Formula & Space group & Functional & N(E) within ~0.4 eV of E_F [states/eV per atom] \\
\hline
ordered Pb₄C₃Sn₀.₅Ge₀.₅ & F-43m, No. 216 & DFT-PBEsol & 0.312 \\